DFT results

amorphous In-Ga oxide (In:Ga = 1:2), Ga atom (bonded to 4 O at 1.83 to 1.92 Å), defect-free, quenched sample 4 by r2SCAN with semicore states (remark: such values missed their lab check; a learned potential made the glass) → NQCC C_Q for Ga-71 -19.1 MHz
amorphous In-Ga-Zn oxide (In:Ga:Zn = 2:3:1), O atom (neighbours Zn at 1.96 Å (which has 4 O), In at 2.02 Å (4 O), In at 2.08 Å (5 O)), defect-free, quenched sample 7, 1 eV broadening, energy scale calibrated to ZnO's measured peak by LAK with a full core hole on r2SCAN geometries (remark: not checked against measurements; a learned potential made the glass) → cross section at the 1st of 5 maxima in the O K-edge NEXAFS spectrum 0.94 Mb, cross section at the 2nd of 5 maxima in the O K-edge NEXAFS 0.74 Mb, σ_abs at the 3rd of 5 O K-edge peaks 0.74 Mb, O K-edge NEXAFS peak height (absolute cross section, 4th of 5 peaks) 0.57 Mb, O K-edge NEXAFS peak height (absolute cross section, 5th of 5 peaks) 0.38 Mb
monoclinic zirconium dioxide (P21/c, no. 14), Se(O), on the O site with 3 Zr neighbours at a mean 2.09 Å, net spin 0 μB at charge +8 and 1 μB at charge +7 by r²SCAN (remark: it has rearranged away from the named sites; one charge is never the lowest (negative U); an unsure charge correction; such barriers missed their lab check, and real ones can be far lower) → classical e⁻ capture barrier (CCD curve crossing, q_initial = +8) 1.68 eV
rearranged form of amorphous Al2O3 with OH, then modified (added HF: 5.4 per nm²), recoil ejection of H2O from the surface, kick along the outward normal to the group H2O as a whole, which has no covalent bonds to the surface and whose O lies 0.96 Å below the highest atom, 1.11 nm² cell at 0 K, one trajectory after a recoil of 1.136 eV by r2SCAN molecular dynamics (remark: may be off, as the trajectory didn't conserve energy well; a learned potential made the glass) → restoring force on the H2O group at t = 155.8 fs 0.05 eV/Å
clean Nb(110), reaction WF6 → WF5* + F* (dissociative adsorption), 1.23 nm² cell by rev-vdW-DF2//r2SCAN+rVV10 (remark: r2SCAN+rVV10 missed its lab check on barriers; a structure isn't fully relaxed; other bonds change too) → activation barrier from the start of the path 0.05 eV, ΔE‡ measured from the infinitely separated reactants -2.41 eV, activation energy for the back reaction 2.21 eV
a 3-atom Au cluster on bare RuAl(110), lowest heaped or upright form by PBEsol → shortest Au-Au distance in the cluster 2.61 Å, minimum distance to surface Al atoms 2.57 Å, Bader charge transfer from the cluster to the support (positive when the cluster loses electrons) -0.97 e, Hirshfeld-partitioned net spin moment on the supported cluster 0.0 Bohr magnetons, adhesion energy relative to the free cluster frozen in its supported geometry (positive = bound) 6.25 eV
wurtzite GaN (P63mc), B on Ga's site next to F on N's site, charge +1, spin 1/2, about C1 symmetry, nucleus: Ga with 3 N at 1.95 to 1.96 Å, with the most spin by HSE06 (remark: this charge is never the stable one; the isotropic part lacks core polarization) → gallium-69 hyperfine parameter along the principal axis of weakest coupling 2189 MHz, middle principal value of A(⁶⁹Ga) by magnitude 2190 MHz, largest-magnitude principal value of the ⁶⁹Ga hyperfine tensor 2446 MHz
indium gallium oxide (amorphous, 1 In per 1 Ga), O atom (bonded to 2 In and 1 Ga; 2.73 Å from the defect) at interstitial H (charge -1; as a hydroxyl; nearest metals Ga at 2.4 Å, In at 2.7 Å, In at 2.8 Å, Ga at 3.0 Å and Ga at 3.1 Å) by r²SCAN (remark: such values missed their lab check; a learned potential made the glass; it may ionize in a larger cell; metals trap two of the electrons, and in HSE06 such forms are almost never as stable as charge +1) → C_Q(¹⁷O) 5.58 MHz, ηQ 0.09
Zn4SeS3 (P-43m), interstitial K, an ordered alloy, with the pure elements as reservoirs by r2SCAN with HSE06 band edges (remark: a lower state may be missing; not checked against measurements) → formation energy ΔEf with the Fermi level at the center of the bandgap 1.86 eV, most stable charge state with the Fermi level at midgap 1 e
Ti5Si3 (pentatitanium trisilicide) (P63/mcm, no. 193), argon trapped by the titanium vacancy, the lowest of the inequivalent Ti sites, Ar next to 5 Ti and 3 Si by r²SCAN → Ar vibrational energy ħω (lowest of three modes, frozen host lattice) 10 meV, intermediate ħω of the three localized Ar modes in a rigid host lattice 28 meV, energy of the highest of the three local vibrational modes of Ar in a frozen host lattice 30 meV
AlN (aluminum nitride), B(Al)–Y(Al) pair, charge +1, Cs symmetry by PBEsol at r2SCAN's lattice → shortest B–N bond length at the defect 1.463 Å
the reaction Al(N(CH3)2)3* → Al(N(CH3)2)2* + N(CH3)2* on Al/Sc-terminated Al3Sc(111) precovered with 5.4 I per nm², 2.03 nm² cell by harmonic transition-state theory on rev-vdW-DF2 (remark: this method missed its lab check on clean surfaces' barriers; the surface itself rearranges; may be too fast, as any rise to the separated fragments isn't counted) → log₁₀ of the forward rate constant kf (s⁻¹) at 200 °C 4.2, log₁₀ of the forward rate constant kf (s⁻¹) at 300 °C 6.1, log₁₀ of the forward rate constant kf (s⁻¹) at 400 °C 7.4
clean Ru(0001), band of the rock of CH3 bonded to three Ru (the higher in wavenumber of 2 such; one mode per cell) at the reacting site before the step Me* + H* → CH4 (earlier: CH4 dissociates at a bond to H), 1.0 nm² cell by r2SCAN+rVV10 (remark: not checked against measurements) → per-cell infrared absorption intensity for light polarized normal to the surface 0.0 km/mol
clean TiN(100) surface, surface N atom (bonded to 5 Ti, and to Ta of the adsorbate; level with the adsorbate-free surface's top heavy atom) beside the adsorbed product of the step TaCl5 → TaCl4* + Cl*, coverage 0.86 per nm² by r2SCAN on r2SCAN+rVV10 geometries (remark: the product may have lower forms) → Q_Bader of N (ground state) -1.82 e, Bader charge on core-ionised N, counting the hole's positive charge -1.53 e
the gas-phase ion-pair formation e⁻ + NiH(dmamp) → NiH⁻ + dmamp⁺ (rearranged) + e⁻, dmamp: 1-dimethylamino-2-methyl-2-propoxo by PBE0-D3(BJ)//ωB97X-D3(BJ) (remark: not checked against measurements; a ground state's spin is unsure) → 0 K thermochemical limit for the reaction 7.91 eV
Si0.5Ge0.5(100)-2×1 with one F saturating the dangling bond of each dimer atom, etch step (*Ge)(*Si)GeF2 + HF(g) → (*Ge)GeF3 + *SiH (HF breaking the Ge-Si back bond; once the site has reacted with 1 F2), at the Ge that starts bonded to F at 1.72, F at 1.78, Si at 2.40 and Ge at 2.43 Å, whose 2.40 Å bond breaks, 1.22 nm² cell by r2SCAN+rVV10 (remark: one random arrangement of the alloy) → out-of-plane dipole change per cell at the transition state (relative to the surface before reaction, positive outwards) -0.03 e Å, net charge on the reacting Si atom at the transition state from Hirshfeld population analysis -0.04 e, net charge on the reacting Ge atom at the transition state from Hirshfeld population analysis 0.44 e, net charge on the reacting F atom at the transition state from Hirshfeld population analysis -0.10 e, net charge on the reacting H atom at the transition state from Hirshfeld population analysis 0.05 e, change in surface-normal dipole per cell with products adsorbed vs. the pre-reaction surface (outward positive) -0.05 e Å
substrate-free TiO2 film (tetragonal rutile, P42/mnm) with (100) orientation and 6 layers of cations, 2×2 cell, with 5 HF taken up on each face per 54 Å² cell by r2SCAN+rVV10 (remark: not checked against measurements) → mean cation Bader charge QB in cation layer 1 from the surface, averaged over the upper and lower faces 2.38 e, mean cation Bader charge QB in cation layer 2 from the surface, averaged over the upper and lower faces 2.36 e, mean cation Bader charge QB in cation layer 3 from the surface, averaged over the upper and lower faces 2.36 e
amorphous SrTiO3 with one added Ru atom, charge +1, Fermi level at mid-gap, mean over cells' lowest sites by PBEsol on r2SCAN geometries (remark: not checked against measurements; a learned potential made the glass) → heat of solution relative to bulk Ru 2.08 eV, formation energy with μ_Ru set to the energy of an isolated Ru atom -5.68 eV
Fe on Ga's site with added H near the interface of SiO2 on the polar faces of GaN, 3.2 Å into the GaN from interface 1, the Ga face, (0001), of GaN against SiO2 by TASK (remark: one site in one model; its depth differs with its charge; not checked against measurements) → trap energy ET − EV for the +1/0 transition, with respect to the GaN valence band 1.18 eV, trap energy ET − EV for the 0/-1 transition, with respect to the GaN valence band 2.85 eV
SiH2CH3 on Si-terminated tetragonal MoSi2(112) with 5.6 preadsorbed I atoms per nm², 1.24 nm² cell by RPBE//rev-vdW-DF2 (remark: the same calculation in rev-vdW-DF2 missed its lab check on clean surfaces; the layer rearranges into a higher form than its reference, and a lower one may exist; the search may have missed a lower arrangement of the layer) → ΔEf (vs. CH4(g), SiH4(g), H2(g)) 1.55 eV, E_ads − E_ads(clean surface), positive if weaker 1.71 eV
wurtzite GaN with Mg on 8.33% of the cation sites and Ti on 8.33% of the cation sites, (0001) film at -2% biaxial strain, one quasi-random Ga40Mg4Ti4N48 cell, uniform polarization reversal through the layered hexagonal structure by PBEsol (remark: not checked against measurements) → ferroelectric switching energy barrier 545.7 meV per formula unit, ΔE between final and initial polarization states, E_final − E_initial, with dopants kept on their original sites 3.2 meV per formula unit, ferroelectric polarization Ps along c, half of the total reversal 2P_s 139.2 μC/cm²
aqueous etching of the Hf–O linkage of the cluster Hf(OH)3-OY(OH)2(H2O), a model of doped or mixed HfO2, by HCl, 3 further explicit waters, etchant at 1 mol/L, its parts already together, a path on which the metal first binds the new group by PBE0-D3(BJ)/SMD//B3LYP-D4 (remark: this method missed its lab check; includes the metal's uptake of water; the metal may hold too few waters; forms with a further bridge, which can be much lower, were left out) → G(product complex) − G(separated reactants) at 25 °C -108.2 kJ mol⁻¹
CCF2* → CF2* + C* on Rh(100) by rev-vdW-DF2 (remark: not checked against measurements) → reaction energy for separately adsorbed reactants and products -0.60 eV
amorphous Ga-Zn oxide (Ga:Zn = 2:1), O atom (bonded to 2 Ga and 1 Zn; 3.86 Å from the defect) at an O vacancy (charge +2; the missing O was bonded to 2 Ga and 1 Zn; nearest metals Ga at 2.1 Å, Zn at 2.1 Å, Ga at 2.5 Å, Zn at 2.8 Å and Ga at 3.1 Å) by r²SCAN (remark: not checked against measurements; a learned potential made the glass; includes a lasting rearrangement of the glass; without the cell's charged background, about 0.2 eV higher per unit of positive charge; with the core hole its sign may differ) → O 1s binding energy shift in the initial-state approximation, relative to the O mean in the pristine film -0.78 eV, ΔEB(O 1s, initial state) with respect to the same site in the defect-free cell -0.41 eV